Rh₆FeIr (P6̄m2, No. 187), periodic 1/1 multilayer
functional: TM
net magnetic moment μ: 0.5 μB/atom

Fe₂PtNi₃ (P4/mmm, No. 123)
functional: GGA-PBEsol
net magnetic moment μ: 1.2 μB/atom

Sr2MnZnO2SeS (P3m1), 1 + 1 superlattice
functional: GGA-PBEsol
net magnetic moment μ: 0.6 μB/atom

FeCo₂Ir₂ZnGa₂ (P4/mmm, No. 123), periodic 2/2 multilayer
functional: r²SCAN
net magnetic moment μ: 0.7 μB/atom